Computed values

FeAsO4 (iron(III) arsenate) [Cmcm, orthorhombic], ion: H, by: interstitial, directions: 1
functional: a learned potential (on structures that it relaxed and DFT didn't)
migration barrier for interstitial H along the easiest path, by a learned potential: 0.14 eV

Ca4WO7 (0 0 1) surface [P21, monoclinic]
functional: r2SCAN
adsorption energy of whole H2 in r2SCAN: -0.12 eV

Rb2Sr2Nb3O10 [I4/mmm, tetragonal]
functional: r2SCAN+rVV10
density: 5.34 g/cm³
energy above competing phases: -22 meV/atom
cohesive energy: 6.21 eV/atom
states at Fermi level: 0.09 per eV per atom

CdIn2SnAs4 [I-42m, tetragonal]
functional: the study of doping limits (r2SCAN+rVV10, against HSE06's band edges)
n-type doping limit below the conduction-band bottom: -0.55 eV
p-type doping limit above the valence-band top: 0.18 eV

CaAlGeN3 [P21, monoclinic]
functional: HSE06
computed band gap: 4.7 eV

Zn7CoSe8 [F-43m]
functional: r2SCAN
volume: 23 Å³ per atom

Zn6GaHfSnO4N5 [Cc, monoclinic]
functional: HSE06
formation energy: -0.9 eV per atom

Be4HfN4 [P2/c, monoclinic]
functional: r2SCAN
formation energy: -1.3 eV per atom

pyrochlore yttrium dititanate [Fd-3m, cubic]
functional: r2SCAN+U
net magnetic moment: 0.0 μB per atom

Lu3Hf2N4 [P-3m1, trigonal]
functional: r2SCAN
formation energy: -1.8 eV per atom

Ca3NiP2 [Pnma, orthorhombic]
functional: r2SCAN+rVV10
density: 3.15 g/cm³
energy above competing phases: 29 meV/atom
cohesive energy: 4.19 eV/atom
states at Fermi level: 0.13 per eV per atom

Pd5Cu2Ge (2 0 1) surface [Pbam, orthorhombic], slab: large
functional: RPBE
adsorption energy of H by RPBE: -0.27 eV
adsorption energy of S by RPBE: -1.01 eV
adsorption energy of H less that of S by RPBE: 0.74 eV

IrSiAs [Pmn21], (120) surface
functional: r2SCAN
work function: 5.0 eV

Al5O3N3 [Pmm2, orthorhombic]
functional: r2SCAN
bulk modulus: 134 GPa

MgGaAlON2 [Cmc21, orthorhombic]
functional: derived from a search for surface states (r2SCAN)
share of the crystal's semilocal gap that the face keeps: 89 %

BiCu3Te4 [P-43m, cubic]
functional: r2SCAN
net magnetic moment: 0.0 μB per atom

PdWO4 [P-1, triclinic]
functional: r2SCAN+U
bulk modulus: 108 GPa

YFe4Pt2 (2 1 0) surface [P42/mnm, tetragonal]
functional: r2SCAN
surface energy: 1.8 J/m²

Ag8Mg16Ga7SnPS31 (1 1 1) surface [Cm, monoclinic]
functional: r2SCAN
surface energy: 0.6 J/m²

TiCoNiAl [F-43m, cubic]
functional: r2SCAN
net magnetic moment: 0.5 μB per atom

Cu2CdO4 [I41/a, tetragonal]
functional: r2SCAN+U+rVV10
shear modulus: 57 GPa
Young's modulus: 152 GPa

GeB4O7 [Pmn21], (010) surface
functional: r2SCAN
surface energy: 0.5 J/m²

ScPd7 [Fm-3m, cubic]
functional: r2SCAN
density: 10.74 g/cm³
energy above competing phases: 12 meV/atom
cohesive energy: 4.54 eV/atom
states at Fermi level: 0.89 per eV per atom

SrB4O7 [Pmn21]
functional: r2SCAN
density: 4.01 g/cm³
energy above competing phases: -24 meV/atom
cohesive energy: 6.69 eV/atom
expt.: density 4.01 g/cm³ (orthorhombic, single crystal)